DFT results

Formula; Case; Method; Remark; Zn-Se Wiberg bond order (bond to the leaving group); Intrinsic atomic orbital charge on the central Zn [e]; Intrinsic atomic orbital charge on the leaving Se [e]
the second transition state in the aqueous oxidation of the Zn-Se bond of Zn(OH)(H2O)2-SeH (a cluster model of ZnSe) by H2O2; "3 further explicit waters, etchant at 1 mol/L, multistep oxidation; at this point: Se-O forms, Zn-Se breaks, O-O breaks and H transfer"; ωB97M-V/SMD//B3LYP-D4; probably too high, as this functional overestimates saddles with a long O-O bond; 0.20; 1.52; -0.58